Calculated properties

crystal & symmetry & case & method & density of states within about 0.4 eV of the Fermi level [states/eV per atom] \\
\hline
cobalt nickel silicide Co$_3$NiSi$_8$ & Pmmm & V$_{\mathrm{Si}}$[0] (next to 2 Co and 2 Ni), periodic cell with 24 atoms & RPBE & 0.356 \\
Ni2AgSn & R-3m & Cu substituting for Ag, under +1.6% of biaxial strain in the (111) plane, 25% Cu & rev-vdW-DF2 & 0.626 \\